DFT results

| Compound | Space group | Theory | Formation enthalpy [eV per atom] | experimental value |
|---|---|---|---|---|
| Ca2ZrS4 | Cmmm | r2SCAN+rVV10 | -2.18 | - |
| SrFeN2 | P2_1/c | r2SCAN meta-GGA | -0.56 | - |
| PdS2O7 | I4/m | vdW-DF-cx | -1.01 | - |
| SrNi4O8 | R-3m | HSE06 hybrid DFT | -1.26 | - |
| ZnFeOCl3 | P2_1/c | r2SCAN+U+rVV10 | -1.31 | - |
| Mn5TeCl9 | P-3m1 | r2SCAN+rVV10 | -1.53 | - |
| Ca2B6O11 | P4bm | r2SCAN meta-GGA | -2.72 | Ca2B6O11 (phase not stated): formation enthalpy = -1290 kcal/mol (single crystal, 298 K) |
| Ba3Ti2VN6 | P4/nmm | r2SCAN meta-GGA | -1.40 | - |
| LiAgSn2F10·2H2O | P1 | r2SCAN meta-GGA | -2.12 | - |
| MnCoAsF | R-3m | r2SCAN+rVV10 | -0.98 | - |
| MgHfAl | Cmcm | r2SCAN meta-GGA | -0.29 | - |
| tephroite (Mn2SiO4) | - | r2SCAN meta-GGA | -2.42 | formation enthalpy = -413.5 kcal/mol (tephroite, 298 K) |
| Ag2SeO4 | Pnma | r2SCAN meta-GGA | -0.52 | Ag2SeO4 (Fddd): formation enthalpy = -420.5 kJ/mol (298 K) |
| Lu3CuO5 | P21/m | r2SCAN meta-GGA | -3.20 | - |
| Al9P | Cmcm | r2SCAN meta-GGA | -0.08 | - |
| Ca2Cu5N3 | P1 | r2SCAN meta-GGA | -0.35 | - |